First-principles data

tetragonal Hf2CoN2 [I4/mmm] by HSE06 hybrid DFT (remark: doubtful) => total magnetic moment per atom 0.15 μB/atom
hexagonal Pd2Co3In3 [P-62m] by r2SCAN meta-GGA => total magnetic moment per atom 0.65 μB/atom
trigonal RuAgF6 [P-31c], pressurized to 10 GPa by DFT (PBEsol) => total magnetic moment per atom 0.38 μB/atom
trigonal HfZrFe4 [P-3m1] by OFR2 => total magnetic moment per atom 1.13 μB/atom
hexagonal Sc2Mn3Fe [P63/mmc] by DFT (PBEsol) => total magnetic moment per atom 0.23 μB/atom
CoNi5 [P4/mmm], +1.5% biaxial strain in the (001) plane, other dimensions held by HSE06 hybrid DFT => total magnetic moment per atom 1.02 μB/atom
Nb4Fe5Ge [P4/mmm] by DFT (PBEsol) => total magnetic moment per atom 0.39 μB/atom
trigonal BaSrCo4O8 [P-31m], keeping the BaSrFe4O8 lattice by DFT-LDA => total magnetic moment per atom 0.61 μB/atom
tetragonal IrNi6Ag [P4/mmm] by DFT (PBEsol) => total magnetic moment per atom 0.33 μB/atom
triclinic C14H8Fe2N6O4S4 [P-1], pressurized to 2 GPa by DD-RSH-CAM => total magnetic moment per atom 0.05 μB/atom
triclinic NiTa2Cl12 [P-1] by MS-PBEl => total magnetic moment per atom 0.13 μB/atom
rhombohedral CdLa2MnO6 [R-3], keeping the MgLa2MnO6 lattice by r2SCAN+rVV10 => total magnetic moment per atom 0.30 μB/atom